Simulation summary

When the recoil ejection of O from the surface of reconstructed F-terminated amorphous Al₂O₃ (kick along the outward normal to the O atom, which has 3 O-Al bonds to the surface and lies 1.41 Å below the highest atom, 1.11 nm² cell at 0 K, one trajectory after a recoil of 12.66 eV) is calculated with r2SCAN molecular dynamics (remark: a learned potential made the glass), the mag. moment on the O (atomic spheres, 58.94 fs) is 1.46 μB.